Calculated properties

When Zn3Se2Te (Imm2) is calculated with SevenNet-l3i5 (machine-learned potential), the V/N is 25.5 Å³ per atom.
When Mg2GeSiO6 (R3) is calculated with PBEsol (remark: without LO-TO splitting), the highest optical phonon frequency at Γ is 728 cm^-1.
When LiCuBi2S6 (R3) (+2.4% biaxial strain in the (0001) plane) is calculated with PBEsol, the V/N is 21.4 Å³ per atom.
We ran PBE on Fe6GaSn (P-6m2) (spins ferromagnetic) and found that its cell parameter a is 5.308 Å, its c is 4.256 Å, its ρ_calc is 8.372 g cm⁻³ and its ⟨dNN⟩ is 2.522 Å.